Co₈Pt₃ in C2/m, (100) slab, 7.8 Å film
functional: DFT-PBEsol
density of states within about 0.2 eV of the Fermi level: 1.181 states/eV per atom
spin polarisation near the Fermi level: -68.94 %
largest spin moment on one atom: 2.026 μB